DFT results

Q: What does r2SCAN+rVV10 give for GaMe3 adsorbed on hydroxylated monoclinic ZrO2(-111), with 2.3 terminal OH, 2.3 bridging OH and 2.3 H2O per nm² (adsorbed as the whole molecule, 0.75 per square nanometre) (remark: a bond of the surface opens)?
A: The shortest bond from adsorbate Ga to surface O is 2.05 Å and the largest change in Ga-C bond length on adsorption is 0.043 Å.